Calculated properties

Formula; Space group; Functional; Remark; Electronic thermal conductivity by Wiedemann Franz at 300 K [W/(m K)]; Bulk over shear modulus; Longitudinal sound speed [km/s]; Transverse sound speed [km/s]; Mean sound speed [km/s]; Debye temperature [K]; Minimum lattice thermal conductivity [W/(m K)]
ordered NiGe0.5Si0.5; Pmc21, no. 26; r2SCAN; metallic, and in good metals electrons carry most of the heat; 74; 2.04; 6.15; 3.35; 3.73; 478; 1.3
ZrNb3C4; R-3m, no. 166; r2SCAN; metallic, and in good metals electrons carry most of the heat; 21; 1.42; 8.71; 5.25; 5.81; 762; 2.1